Simulation summary

compound  space group  case  method  ρph(300 K) in the ab plane [μΩ cm]  c-axis electron-phonon resistivity at 300 K [μΩ cm]  electron-phonon coupling strength λ  electron mean free path at 300 K [nm]
Ir2NiTi3Zn3  P-62m  same cell size and shape as Ti3Ir2NiAl3  GGA-PBEsol  125.0  92.88  0.506  2.576
CuMgPd2  P4/mmm  -  r²SCAN  3.648  5.033  0.105  41.73